Calculated properties

With vdW-DF3-opt1, we obtain for the (111) surface plane of Ni2Si (space group Fm-3m, #225) (12.1 Å thick film) (remark: doubtful: it includes the strain energy of another functional's geometry) a surface energy of 1.66 J/m2. With DFT-PBEsol, we obtain for CuHf5Te2Ti (space group Amm2, #38) a formation energy of -0.39 eV/atom.